First-principles data

| crystal | space group | system | functional | remark | ΔEf [eV] |
|---|---|---|---|---|---|
| AuSn2Sb | R-3m, no. 166 | neutral interstitial H atom, 28-atom cell, from the pure elements | HSE06 | doubtful: it includes the strain energy of another functional's geometry | 0.8 |
| Ba2CaBiO6 | R-3, no. 148 | neutral O vacancy, 30-atom cell, from the pure elements | MACE-MPA-0 (machine-learned potential) | - | 0.0 |
| VSbO5 | C2/c | neutral Sb-on-V antisite, 28-atom cell, from the pure elements | GGA-PBEsol | - | 4.7 |
| Sr2CaPt6PdB2 | P-1, no. 2 | neutral antisite Pt on the B sublattice, 36-atom cell, from the pure elements | GGA-PBEsol | - | 4.1 |
| TiTaWRu | P4mm | neutral Ti vacancy, 32-atom cell, from the pure elements | MACE-MPA-0 (machine-learned potential) | - | 4.2 |
| K3NaZn2Sn2 | Pm, no. 6 | neutral interstitial H atom, 32-atom cell, from the pure elements | r²SCAN | - | 0.4 |
| SrPd2Bi2 | P-1, no. 2 | neutral Pd vacancy (9-fold site), 30-atom cell, from the pure elements | rev-vdW-DF2 | doubtful: it includes the strain energy of another functional's geometry | 0.5 |
| Pb4S3Se | Fmm2 | neutral S-on-Pb antisite (next to 5 S and 1 Se), 32-atom cell, from the pure elements | GGA-PBEsol | - | 2.9 |